Computed values

LaMo6Se8 (R-3), (10-11) surface, ending in half a plane of La over Se / r2SCAN meta-GGA / vertical relaxation of surface lanthanum (negative towards the centre of the slab) -1.58 Å